Simulation summary

Formula & System & Functional & Remark & ETS relative to the separated reactants [eV] & Ea from the adsorbed state [eV] \\
\hline
OH-terminated amorphous SiO2 (4.1 OH nm⁻²) & reaction O-H* + MoO2Cl2 → O-MoO2Cl* + HCl at a full inhibitor layer of acetic acid (bound by AcOH + OH* → C2H3O2* + H2O; 3.4 per nm²), less one molecule per cell,, 1.45 nm² cell & HSE06-D3(BJ)//r2SCAN+rVV10 & not checked against measurements; an unconfirmed saddle; one patch of a glass that a learned potential made; the slab has a lower form & -0.05 & 0.81 \\